First-principles data

Q: What does a mean-field microkinetic model on optB88-vdW//rev-vdW-DF2 (worse than guessing on published processes) give for thermally activated ALD of Ir on the (111) face of iridium by dosing (buta-1,3-diene)(cyclopentadienyl)iridium and then N$_2$H$_4$ (doses: 10 Pa for 2 s then 100 Pa for 10 s, with 5 s purges) (remark: this model missed its lab check; the model has no sink for the precursor's carbon, so any that stays limits growth; self-limited growth, with solid C favoured)?
A: The net Ir growth per cycle (400 °C) is 1.1 atoms/nm².